vdW-DF2 run on SiCl₂ on the bare molybdenum (110) surface, 0.89 intact molecules per nm² (remark: at best metastable, as a reacted form is lower in r2SCAN+rVV10) finished: d_min(Si_ads-Mo_surf) = 2.48 Å